Calculated properties

Task: estimate the HSE result for AuPSr (P2$_1$3, No. 198).
Answer: calculated band gap 1.2 eV

Q: What does HSE12 give for the (100) surface plane of Mg$_3$MnO$_4$ (I4/mmm, No. 139) (6.4 Å film) (remark: not the ground state)?
A: The calculated band gap is 2.4 eV.

Q: What does HSE give for the (010) surface of SrLaIr2Ge4 (Amm2) (11.0 Å film)?
A: The calculated band gap is 0.0 eV.

Q: What does r²SCAN+rVV10 give for RuZr (Cmcm, No. 63)?
A: The calculated band gap is 0.0 eV.